rhombohedral ReCl₆ (rhenium hexachloride) (R-3) by r2SCAN+rVV10 => average QTAIM atomic volume of Re 11.7 Å3, average QTAIM atomic volume of Cl 25.7 Å3
rhombohedral Ni (nickel) (R-3m) by r2SCAN meta-GGA => average QTAIM atomic volume of Ni 10.6 Å3
orthorhombic Sr₃In₉Ga₂ (Immm) by r2SCAN meta-GGA => average QTAIM atomic volume of Sr 21.0 Å3, average QTAIM atomic volume of In 29.8 Å3, average QTAIM atomic volume of Ga 24.4 Å3
Ta3SeIBr6 (P3m1) by r2SCAN+rVV10 => average QTAIM atomic volume of Ta 14.4 Å3, average QTAIM atomic volume of Se 28.4 Å3, average QTAIM atomic volume of I 36.0 Å3, average QTAIM atomic volume of Br 30.5 Å3
orthorhombic Mg₂Ir₃In (Cmmm) by r2SCAN meta-GGA => average QTAIM atomic volume of Mg 4.9 Å3, average QTAIM atomic volume of Ir 23.1 Å3, average QTAIM atomic volume of In 13.5 Å3
TiVCAs (P63mc) by r2SCAN meta-GGA => average QTAIM atomic volume of Ti 8.9 Å3, average QTAIM atomic volume of V 8.8 Å3, average QTAIM atomic volume of C 12.4 Å3, average QTAIM atomic volume of As 19.8 Å3
monoclinic ZrCu₃Zn (P2₁/m) by r2SCAN meta-GGA => average QTAIM atomic volume of Zr 14.4 Å3, average QTAIM atomic volume of Cu 14.3 Å3, average QTAIM atomic volume of Zn 13.7 Å3
trigonal RbPdTeO₆ (P312) by r2SCAN meta-GGA => average QTAIM atomic volume of Rb 27.2 Å3, average QTAIM atomic volume of Pd 10.7 Å3, average QTAIM atomic volume of Te 8.9 Å3, average QTAIM atomic volume of O 15.5 Å3